Simulation summary

NbAs2(010) in C2/m, #12 (6.8 Å thick layer) was studied in DFT-LDA (remark: doubtful: it includes the strain energy of another functional's geometry), where its surface formation energy equals 1.8 J/m2.
orthorhombic NaBF4(001) (10.3 Å thick layer) was studied in r2SCAN meta-GGA, where its surface formation energy equals 0.2 J/m2.